1. monoclinic hafnium oxide, vacancy-hydrogen pair (V_O–Hᵢ), on the O site with 4 Hf neighbours at a mean 2.20 Å, net spin 0 μB at charge -1 and 1 μB at charge -2: HISS + one-dimensional multiphonon theory with HSE06 coupling (remark: such values missed their lab check badly, and real capture can be far faster) direct multiphonon capture cross-section at 300 K (electron capture at charge -1) 1.1e-16 cm²
2. HCO on CO/Ir(211) at a precoverage of 9.1 CO/nm², 1.09 nm² cell: rev-vdW-DF2 (remark: this method missed its lab check on clean surfaces) formation energy (against CH4(g), H2O(g) and H2(g)) 1.52 eV, change in adsorption energy from the clean surface (positive if weaker) 0.87 eV
3. I loss from adsorbed AlI₃ to give AlI₂* and I* on the Al/Co termination of CoAl(110) after preadsorption of 3.3 CH₂CHCH₂/nm², 0.91 nm² cell: RPBE//rev-vdW-DF2 (remark: the barrier may be too high, as the path starts above the reactants' lowest state; the saddle has no imaginary mode on a rigid slab; the reactant is unbound in this method, so this means little) activation barrier from the adsorbed reactant 1.47 eV
4. cubic tungsten (No. 223), vanadium diffusion via vacancies, on W's site, paired with a vacancy of W: optB86b-vdW on r2SCAN geometries (remark: the same calculation in r2SCAN missed its lab check on differences between solutes) activation energy of diffusion with equilibrium vacancies 6.28 eV, activation energy of diffusion at a fixed vacancy concentration 2.67 eV
5. 2×1-reconstructed Si(100) slab with both atoms of every dimer singly H-terminated, C atom (in C6H18N3V; bonded to 3 H and N; one of 6 alike) of the adsorbed product of the step Si-H* + V(NMe2)4 → Si-V(NMe2)3* + HNMe2, coverage 0.85 per nm²: r2SCAN on r2SCAN+rVV10 geometries (remark: the product may have lower forms) Bader charge of C (ground state) 0.43 e, Bader charge of C (with the core hole, counting its charge) -0.74 e, adsorbate's gain of Bader electrons with the core hole (which overstates the charge transfer) 0.23, range of the initial-state C 1s shifts over the like atoms (highest less lowest) 0.13 eV
6. amorphous indium zinc oxide with an atomic In:Zn ratio of 1:2, O atom (bonded to 1 In and 3 Zn; 2.82 Å from the defect) at an O vacancy holding one H (charge +1; as H on metal; the missing O was bonded to 2 In and 2 Zn; nearest metals Zn at 1.9 Å, In at 2.0 Å, Zn at 2.3 Å, In at 2.4 Å and Zn at 3.3 Å): DFT (r2SCAN) (remark: not checked against measurements; a learned potential made the glass; without the cell's charged background, about 0.2 eV higher per unit of positive charge; with the core hole its sign may differ) initial-state O 1s binding-energy shift (relative to its element's mean in the defect-free film) -0.23 eV, initial-state O 1s binding-energy shift (relative to the same atom without the defect) 0.08 eV
7. reaction Co(CH3C(O)CHC(CH2)O)(acac)* → Co(acac)* + CH3C(O)CHC(CH2)O* on Si-terminated CoSi2(111), acac: acetylacetonate: harmonic transition-state theory on rev-vdW-DF2 (remark: this method missed its lab check on barriers; the saddle has no imaginary mode on a rigid slab; the barrier may be too low, as DFT didn't follow the whole path) log10 of the forward rate constant in s⁻¹ (200 °C) 11.7, log10 of the forward rate constant in s⁻¹ (300 °C) 11.8, log10 of the forward rate constant in s⁻¹ (400 °C) 11.9, log10 of the backward rate constant in s⁻¹ (300 °C, per site at unit coverages) 5.7
8. hydroxylated wurtzite ZnO(0001), with 5.6 bridging OH per nm², Sn atom (in C2H7O3Sn; bonded to 3 O, and to 2 O of the surface) of the adsorbed product of the step O-Sn(OMe)3* + H2O → O-Sn(OH)(OMe)2* + MeOH (earlier: Sn(OMe)4 monomer binds at O-H and loses OMe as MeOH), coverage 0.92 per nm²: r2SCAN ΔSCF on r2SCAN+rVV10 geometries (remark: its lab check passed, but had no case like this; the slab has an unscreened polarization field; the slab's own field lowers the top's lines by roughly 0.2 eV against the substrate's; its calibration, in a metal, may not carry over; the product may have lower forms) core-level Sn 3d5/2 binding energy (from the vacuum level of the adsorbate-free surface, calibrated to one measured line) 489.73 eV